First-principles data

Formula; Space group; System; Functional; Remark; Result
single interstitial Mo atom in a-La2O3; -; q = +1, E_F = E_g/2 above the VBM, average of the lowest-energy sites of all cells; r2SCAN; "not checked against measurements; a learned potential made the glass; charge or spin leaves the guest in some cells; the glass settled further in some cells"; "E_sol (ref. bulk Mo) 2.31 eV; formation energy with μ_Mo set to the energy of an isolated Mo atom -3.31 eV"
a-SiO2 (1 OH per 6 Si, Si36O75H6 supercell); -; reaction Si-OH + H2 → Si-H + H2O of one molecule with one Si-OH bond, at one 1.6 Å bond picked for a low product, with the attacked Si bonded to 4 O, and the leaving O to 1 H and 1 Si at an angle of 118° to the bond, at the transition state; r2SCAN+rVV10; "the glass is a bond-switching model; the highest of 2 saddles"; "magnitude of the imaginary frequency with all other glass atoms fixed 1300 cm⁻¹; d(Si–O) between the attacked and leaving atoms 1.72 angstrom; distance from the molecule-derived attacking H to the attacked Si site 1.70 angstrom; H–H separation between the attacking and transferring atoms of the molecule 1.12 angstrom; separation between the departing oxygen and the hydrogen being transferred 1.14 angstrom"
Cu; Fm-3m; Al-B pair (Al on Cu's site and interstitial B), 108-site supercell, 2.15 Å apart, sharing 4 host neighbours, B beside 5 Cu; r2SCAN; -; "V_rel(pair) − ΣV_rel(isolated defects) 0.7 Å³; greatest distance moved by a host atom 0.33 angstrom; Al Bader charge 1.87 e; d_min(Al-Cu) 2.48 angstrom; off-centre shift of aluminum relative to its lattice site 0.14 angstrom; B Bader charge -0.67 e"
bare W(110); -; "reaction Al(iBu)3 → C12H26Al* + H* (by C-H scission; Al(iBu)3 = triisobutylaluminium), 1.48 nm² cell, gas at 10 Pa"; transition-state theory on optB88-vdW//r2SCAN+rVV10; "r2SCAN+rVV10 missed its lab check on sticking probabilities; with estimated vibrations"; "log10 of net reaction events per site per second at 150 °C, disregarding competing reactions 4.3; log10 of net reaction events per site per second at 250 °C, disregarding competing reactions 4.2; log10 of net reaction events per site per second at 350 °C, disregarding competing reactions 4.2; log10 of net reaction events per site per second at 450 °C, disregarding competing reactions 4.1"
Ti2AlN; P63/mmc; -; HSE06; not checked against measurements; "(ρ₀λ)_a, constant mean free path 14.0 ×10⁻¹⁶ Ω m²; (ρ₀λ)_c, constant mean free path 14.5 ×10⁻¹⁶ Ω m²; direction-averaged ρ₀λ product (constant mean free path approximation) 14.2 ×10⁻¹⁶ Ω m²"
the reaction Ru(Me-amd)2(CO)2* + O* → Ru(Me-amd)2(CO)* + CO2* on Ru(10-11); -; Me-amd: N,N'-dimethylacetamidinate; r2SCAN+rVV10//rev-vdW-DF2; this method puts whole depositions too far uphill; reaction energy with each species adsorbed separately 0.27 eV
distorted, bare (100) slab of cubic TaN; -; "surface Ta atom (bonded to 5 N, and to O of the adsorbate; 0.3 Å below the adsorbate-free surface's top heavy atom; one of 2 alike) beside intact adsorbed MoO2Cl2, adsorbed at a surface density of 0.65 × 10¹⁴ per cm²"; RPBE ΔSCF on r2SCAN+rVV10 geometries; "its lab check passed, but had no case like this; the thin slab distorts; the surface is metastable, as it has a lower form; the slab is probably too thin, so it may be 0.4 eV off; its calibration, in a metal, may not carry over"; Ta 4f7/2 core-electron binding energy (CEBE) from E_F on a scale anchored to one measured line 24.08 eV
the aqueous equilibrium [Ni(C3H4N2)(H2O)5]²⁺ + C3H4N2 ⇌ [Ni(C3H4N2)2(H2O)4]²⁺ + H2O; -; ligand, in any protonation state: imidazole; r2SCAN-D4/SMD//B3LYP-D4 with 12 explicit outer waters; "the same calculation in ωB97M-V/SMD missed its lab check; the method's mean absolute error on like measurements is 1.9 log units"; log10 of the stability constant at 25 °C 4.4
the gas-phase reaction TiCl3(SMe) → TiCl3 + SMe; -; -; PBE0-D3(BJ); not checked against measurements; "bond dissociation energy at 298 K (as an enthalpy) 252.3 kJ mol⁻¹; ΔS_rxn at 298 K and 1 bar 143 J/(mol K)"
dissociative electron ionisation of an isolated SiCl2I2 molecule into SiClI2⁺, atomic chlorine and 2 outgoing electrons; -; -; r2SCAN-D4//ωB97X-D3(BJ); not checked against measurements; 0 K thermochemical limit for the reaction 11.76 eV
the gas-phase dissociation MoO2Cl(NMe2) → MoO2(NMe2) + Cl; -; -; r2SCAN-D4//ωB97X-D3(BJ); not checked against measurements; bond strength (BDE, 0 K) 4.48 eV
SiH2Cl2 adsorbed on the Si/Ti-terminated Ti5Si3(0001) surface; -; -; detailed balance with unit sticking on optB88-vdW//rev-vdW-DF2; "the same calculation in rev-vdW-DF2 missed its lab check on binding energies; the program warned about an electronic state; some starts fell apart, so it may be short-lived"; "common logarithm of the desorption rate coefficient k_des in s⁻¹ at 200 °C -9.9; common logarithm of the desorption rate coefficient k_des in s⁻¹ at 300 °C -5.2; common logarithm of the desorption rate coefficient k_des in s⁻¹ at 400 °C -1.9"
CH4 adsorbed on fluorinated β-Ga2O3(010) with 2.9 terminal and 8.7 bridging F per nm²; -; adsorbed as the whole molecule, 0.73 per square nanometre; r2SCAN+rVV10; the surface is metastable, as it has a lower form; "net Bader charge of the adsorbate 0.04 e; vacuum energy level shift on adsorption -0.21 eV"
bare platinum(111); -; reaction Mo(C6H6)2 → C12H11Mo* + H* (by C-H scission), lateral cell area: 1.07 nm²; r2SCAN+rVV10; "crowded by its periodic images; its electronic state is in doubt"; "d_TS(C–H) of the bond cleaved in the reaction 1.54 angstrom; lower bound for the imaginary normal-mode frequency of the first-order saddle point 872 cm⁻¹; zero-point energy correction to the transition-state energy relative to the separated reactants -0.21 eV"
freestanding (001)-oriented tetragonal Hf0.5Zr0.5O2 (P42/nmc) thin film with a thickness of 4 cation layers; -; 3.6 x 3.6 x 5.2 Å reference cell for hkl, interleaved Hf and Zr planes, uncovered surfaces; r2SCAN+rVV10; "not checked against measurements; it may have no barrier to the lower form; only metastable"; "eff. coordination no., cation layer 1 from the surface, avg. of both faces 4.6; eff. coordination no., cation layer 2 from the surface, avg. of both faces 5.5"
gaseous CdI⁺; -; cation of: cadmium monoiodide; ωB97M-V//ωB97X-D3(BJ); -; multiplicity of the electronic ground state 1